First-principles data

MACE-MPA-0 (machine-learned potential) run on NdO2STi (P4/mmm) finished: atomic volume = 15 A^3/atom
DFT-PBEsol run on full-Heusler Co2FeSn (remark: doubtful: the average over energy may be far from the value at the Fermi level itself, and can even change the other way) finished: D(E) averaged from about 0.2 eV below to about 0.2 eV above EF = 1.224 states/eV per atom, ⟨vF⟩ = 2.005 10⁵ m/s, DOS spin polarization near EF = -71.84 %
DFT-PBE run on Pt (platinum) (Fm-3m) finished: C44 = 65.66 GPa; vs expt.: C44 76.5 GPa (single crystal, 300 K)
DFT (LDA) run on Al4Ir2MoRu2 (P3m1), ε_[0001] = +1.5%, uniaxial finished: atomic volume = 16 A^3/atom
PET-OMat-S (machine-learned potential) run on Co3InSnS2 (R-3m), +1.5% biaxial strain in the (11-20) plane finished: strain energy = 4.153 meV/atom, average in-plane stress (σxx + σyy)/2 (tensile > 0) = 2.772 GPa
DFT-PBE run on zinc-blende GeSi, under biaxial strain of -1.6% in the (110) plane finished: strain energy = 6.287 meV/atom, average in-plane stress (σxx + σyy)/2 (tensile > 0) = -2.910 GPa
DFT-PBE run on HfO4Sn (P21/m) finished: E_form = -2.5 eV atom⁻¹
PET-MAD-S 1.6 (machine-learned potential) run on Mn3Mo3Pt2 (P-6m2) finished: atomic volume = 14 A^3/atom